Relaxed structures from a DFT study of In on Al's site in Al8SbAs7 (F-43m)

They can include metastable forms and reference structures, such as a clean host or a free molecule. Learned potentials proposed many of the starting structures, and made any amorphous part.

A periodic cell (Al31As28InSb4), relaxed in r2SCAN:
64
Lattice="0 11.485 0 -11.485 0 0 0 0 11.485" pbc="T T T"
As -2.873 2.87 0.003
As -8.615 8.612 0.004
Al -4.315 1.429 1.428
Al -1.46 4.33 1.433
Al -10.058 7.171 1.428
Al -7.155 10.026 1.434
In -9.983 1.502 1.469
Al -7.217 4.271 1.495
Al -4.245 7.241 1.495
Al -1.52 9.968 1.512
As -2.882 0.004 2.873
As -5.743 2.866 2.868
As -0.097 2.941 2.948
As -8.621 5.745 2.869
As -2.887 5.745 2.875
As -11.483 8.605 2.873
As -5.74 8.598 2.876
As -8.544 11.389 2.949
Al -1.461 1.424 4.332
Al -7.223 1.486 4.265
Al -10 4.263 4.264
Al -4.321 4.308 4.31
Al -7.179 7.166 4.31
Al -1.502 7.233 4.25
Al -10.063 10.026 4.331
Al -4.253 9.983 4.251
As -8.619 2.867 5.742
As -2.884 2.877 5.743
As -5.744 5.742 5.741
As -8.609 8.603 5.743
As -2.873 8.612 5.749
As -0.005 11.482 5.741
Sb -0.004 5.754 5.757
Sb -5.731 11.482 5.758
Al -10.058 1.429 7.172
Al -4.244 1.499 7.238
Al -1.501 4.247 7.239
Al -7.177 4.308 7.165
Al -9.987 7.242 7.238
Al -4.314 7.173 7.175
Al -7.241 9.987 7.24
Al -1.435 10.05 7.173
As -8.616 0.007 8.612
As -11.481 2.87 8.611
As -5.737 2.879 8.596
As -8.608 5.747 8.596
As -2.873 5.75 8.613
As -5.738 8.614 8.612
As -0.009 8.604 8.604
As -2.881 11.476 8.603
Al -7.148 1.429 10.023
Al -1.516 1.498 9.969
Al -4.247 4.247 9.986
Al -10.058 4.337 10.023
Al -7.24 7.238 9.986
Al -9.987 9.97 9.97
Al -1.435 7.173 10.053
Al -4.315 10.051 10.052
As -8.518 2.969 11.374
Sb -0.08 11.405 11.418
As -0.005 5.74 11.483
Sb -5.729 5.757 11.477
As -2.879 8.608 11.475
As -5.746 11.481 11.484

A periodic cell (Al31As28InSb4), relaxed in r2SCAN:
64
Lattice="0 11.485 0 -11.485 0 0 0 0 11.485" pbc="T T T"
As -5.744 0.013 0.008
As -2.863 2.859 0.013
As -11.472 5.74 0.008
As -8.624 8.62 0.015
Al -4.309 1.433 1.427
Al -1.43 4.31 1.43
Al -10.05 7.174 1.427
Al -7.174 10.055 1.43
Al -9.985 1.499 1.493
Al -7.237 4.247 1.489
Al -4.244 7.242 1.488
Al -1.491 9.992 1.488
As -2.86 0.024 2.851
As -5.74 2.86 2.854
As -0.002 2.874 2.866
As -8.623 5.745 2.855
As -2.872 5.737 2.863
As -11.46 8.622 2.851
As -5.747 8.614 2.865
As -8.611 11.482 2.867
Al -7.236 1.492 4.245
Al -9.992 4.25 4.244
Al -1.467 7.237 4.21
Al -4.246 10.019 4.211
Al -1.428 1.437 4.306
Al -4.313 4.288 4.282
Al -7.194 7.171 4.284
Al -10.048 10.055 4.306
As -2.77 8.714 5.647
As -11.469 0.015 5.731
As -8.622 2.863 5.739
As -2.868 2.875 5.73
As -5.822 5.66 5.661
Sb -0.004 5.745 5.74
As -8.609 8.616 5.729
Sb -5.738 11.482 5.741
Al -10.05 1.433 7.168
Al -4.243 1.499 7.232
Al -1.47 4.221 7.238
Al -7.196 4.289 7.174
Al -9.987 7.24 7.23
In -4.295 7.19 7.156
Al -7.262 10.014 7.237
Al -1.401 10.082 7.174
As -8.624 0.023 8.614
As -11.462 2.859 8.614
As -5.747 2.869 8.609
As -8.616 5.737 8.609
As -0.001 8.614 8.609
As -2.87 11.482 8.61
As -2.794 5.668 8.692
As -5.817 8.69 8.693
Al -1.492 1.494 9.986
Al -4.249 4.221 10.01
Al -7.265 7.233 10.01
Al -9.987 9.991 9.985
Al -7.174 1.434 10.053
Al -10.051 4.31 10.053
Al -1.407 7.173 10.07
Al -4.311 10.077 10.072
Sb -11.478 0.003 11.48
As -8.61 2.874 11.474
Sb -5.739 5.744 11.479
As -2.866 8.617 11.471

A periodic cell (Al63As56InSb8), relaxed in r2SCAN:
128
Lattice="-11.485 0 11.485 0 11.485 11.485 -11.485 11.485 0" pbc="T T T"
Sb 0 -0.001 0
As -2.867 2.856 0.02
As -8.627 8.617 0.019
As -2.867 0.018 2.859
As -5.739 2.87 2.87
As -0.006 2.871 2.871
As -8.615 5.746 2.871
As -2.874 5.737 2.872
As -11.466 8.618 2.858
As -5.748 8.611 2.872
As -8.614 11.479 2.87
Al -4.312 4.31 4.311
Al -7.176 7.173 4.311
Al -10.05 10.055 4.31
Al -12.916 12.921 4.31
As -8.616 2.87 5.747
As -2.873 2.87 5.738
As -5.744 5.741 5.742
Sb -0.003 5.74 5.742
As -8.615 8.611 5.738
As -2.872 8.612 5.748
As -14.28 8.694 5.669
As -11.474 11.495 5.738
Sb -5.744 11.481 5.742
As -8.626 14.342 5.744
Al -7.175 4.311 7.173
Al -9.993 7.235 7.236
Al -4.312 7.174 7.174
Al -7.239 9.989 7.238
Al -12.895 10.077 7.172
Al -10.055 12.916 7.174
Al -15.734 12.978 7.237
Al -12.981 15.732 7.238
As -8.627 0.016 8.618
As -11.466 2.856 8.618
As -5.748 2.87 8.612
As -8.614 5.737 8.612
As -2.872 5.747 8.614
As -11.491 8.614 8.614
As -5.738 8.612 8.614
As -0.006 8.611 8.613
As -14.356 11.479 8.615
As -8.614 11.49 8.613
As -2.872 11.477 8.614
As -11.48 14.355 8.614
As -5.748 14.355 8.612
As -8.615 17.221 8.614
As -14.269 5.663 8.701
As -17.3 8.693 8.691
Al -7.238 7.237 9.99
Al -9.99 9.991 9.991
Al -12.979 12.981 9.991
Al -15.734 15.732 9.99
Al -10.051 4.311 10.053
Al -12.892 7.176 10.078
Al -15.797 10.076 10.075
Al -4.312 10.054 10.054
Al -18.66 12.92 10.054
Al -7.175 12.917 10.053
Al -10.055 15.795 10.053
Al -12.917 18.659 10.054
As -8.614 2.87 11.48
As -11.473 5.737 11.497
Sb -5.744 5.74 11.484
As -14.357 8.613 11.48
As -8.615 8.612 11.49
As -2.873 8.612 11.48
As -17.232 11.495 11.496
Sb -11.487 11.482 11.485
As -5.744 11.485 11.485
As -14.357 14.355 11.49
As -8.615 14.354 11.481
As -11.485 17.226 11.485
Al -12.917 4.312 12.92
Al -10.054 7.174 12.916
Al -18.66 10.054 12.92
Al -7.176 10.055 12.914
Al -15.797 12.916 12.915
Al -4.312 12.916 12.917
Al -12.917 15.795 12.915
Al -10.054 18.658 12.916
Al -15.735 7.236 12.978
Al -12.981 9.99 12.981
Al -21.476 12.98 12.979
Al -9.992 12.978 12.979
Al -18.723 15.732 12.977
Al -7.238 15.733 12.979
Al -15.735 18.72 12.978
Al -12.98 21.476 12.976
As -8.625 5.744 14.345
As -17.226 14.343 14.344
As -11.481 8.612 14.356
As -5.749 8.614 14.353
As -14.358 11.489 14.356
As -8.615 11.478 14.357
As -11.492 14.354 14.357
As -14.356 17.221 14.355
Al -12.981 7.237 15.733
Al -15.734 9.989 15.732
Al -18.723 12.976 15.732
Al -7.238 12.98 15.732
Al -21.479 15.733 15.732
Al -9.992 15.733 15.733
Al -12.957 18.725 15.706
Al -15.734 21.499 15.707
Al -10.056 10.053 15.796
Al -12.918 12.916 15.796
Al -15.798 15.774 15.772
Al -18.682 18.661 15.773
As -17.311 17.146 17.143
As -8.616 8.613 17.222
As -11.486 11.484 17.227
Sb -5.744 11.481 17.226
As -14.358 14.355 17.223
Sb -11.491 17.226 17.226
Al -12.917 10.054 18.659
Al -10.054 12.916 18.658
Al -15.735 12.976 18.721
Al -12.955 15.706 18.723
Al -18.683 15.774 18.657
In -15.793 18.649 18.661
Al -21.478 18.72 18.721
Al -18.747 21.499 18.722
Al -12.98 12.976 21.476
Al -15.733 15.706 21.501
Al -18.748 18.725 21.498
Al -21.479 21.475 21.476
Sb -17.229 17.227 22.965

A periodic cell (Al31As28InSb4), relaxed in HSE06:
64
Lattice="0 11.485 0 -11.485 0 0 0 0 11.485" pbc="T T T"
As -5.744 0.013 0.006
As -2.866 2.863 0.012
As -11.469 5.74 0.006
As -8.62 8.618 0.012
Al -4.308 1.434 1.426
Al -1.43 4.312 1.428
Al -10.05 7.176 1.426
Al -7.173 10.054 1.429
Al -9.986 1.497 1.493
Al -7.236 4.247 1.492
Al -4.244 7.239 1.489
Al -1.493 9.991 1.489
As -2.863 0.023 2.851
As -5.734 2.861 2.856
As -0.005 2.874 2.866
As -8.623 5.749 2.855
As -2.87 5.737 2.866
As -11.461 8.62 2.853
As -5.746 8.614 2.866
As -8.61 11.48 2.867
Al -7.236 1.494 4.244
Al -9.989 4.248 4.243
Al -1.469 7.239 4.216
Al -4.245 10.017 4.216
Al -1.429 1.434 4.306
Al -4.314 4.292 4.288
Al -7.193 7.171 4.286
Al -10.049 10.054 4.306
As -11.466 0.017 5.733
As -8.62 2.864 5.742
As -2.869 2.873 5.73
As -5.813 5.672 5.669
Sb -0.001 5.744 5.739
As -8.61 8.615 5.731
As -2.783 8.701 5.659
Sb -5.74 11.483 5.739
Al -10.049 1.435 7.17
Al -4.245 1.495 7.233
Al -1.474 4.226 7.237
Al -7.191 4.293 7.171
Al -9.989 7.24 7.233
In -4.297 7.186 7.16
Al -7.258 10.011 7.237
Al -1.404 10.08 7.167
As -8.623 0.019 8.612
As -11.465 2.86 8.611
As -5.747 2.871 8.608
As -8.613 5.736 8.608
As -0.006 8.616 8.609
As -2.868 11.478 8.608
As -2.798 5.678 8.684
As -5.806 8.685 8.683
Al -1.494 1.495 9.986
Al -4.247 4.226 10.005
Al -10.051 4.309 10.049
Al -7.258 7.236 10.005
Al -9.989 9.99 9.986
Al -7.174 1.433 10.05
Al -1.408 7.171 10.071
Al -4.314 10.075 10.07
Sb -11.482 0.003 11.48
As -8.61 2.874 11.473
Sb -5.74 5.744 11.48
As -2.868 8.617 11.47

A periodic cell (Al31As28InSb4), relaxed in DD-RSH-CAM:
64
Lattice="0 11.485 0 -11.485 0 0 0 0 11.485" pbc="T T T"
As -5.744 0.014 0.007
As -2.865 2.863 0.013
As -11.468 5.74 0.007
As -8.621 8.618 0.012
Al -4.308 1.434 1.426
Al -1.43 4.312 1.429
Al -10.051 7.176 1.426
Al -7.173 10.054 1.429
Al -9.986 1.497 1.493
Al -7.236 4.247 1.492
Al -4.244 7.24 1.489
Al -1.492 9.991 1.489
As -2.863 0.024 2.85
As -5.734 2.861 2.855
As -0.004 2.874 2.866
As -8.624 5.749 2.854
As -2.87 5.737 2.866
As -11.46 8.62 2.852
As -5.746 8.614 2.866
As -8.61 11.48 2.867
Al -7.236 1.494 4.244
Al -9.99 4.248 4.243
Al -1.467 7.238 4.214
Al -4.245 10.018 4.214
Al -1.429 1.434 4.306
Al -4.314 4.29 4.287
Al -7.194 7.171 4.285
Al -10.049 10.054 4.306
As -11.466 0.017 5.732
As -8.621 2.863 5.741
As -2.869 2.873 5.73
As -5.818 5.668 5.665
Sb -0.001 5.744 5.739
As -8.61 8.615 5.731
As -2.779 8.706 5.654
Sb -5.74 11.483 5.739
Al -10.049 1.435 7.17
Al -4.244 1.495 7.233
Al -1.472 4.224 7.237
Al -7.192 4.291 7.171
Al -9.989 7.24 7.233
In -4.297 7.186 7.16
Al -7.259 10.012 7.237
Al -1.403 10.081 7.167
As -8.624 0.02 8.612
As -11.464 2.86 8.612
As -5.747 2.871 8.608
As -8.614 5.737 8.608
As -0.006 8.616 8.609
As -2.868 11.478 8.608
As -2.794 5.674 8.688
As -5.81 8.689 8.687
Al -1.494 1.495 9.986
Al -4.248 4.224 10.007
Al -10.051 4.309 10.05
Al -7.259 7.235 10.006
Al -9.989 9.99 9.986
Al -7.175 1.433 10.05
Al -1.407 7.171 10.073
Al -4.313 10.077 10.072
Sb -11.482 0.003 11.48
As -8.61 2.874 11.473
Sb -5.74 5.744 11.48
As -2.868 8.617 11.47
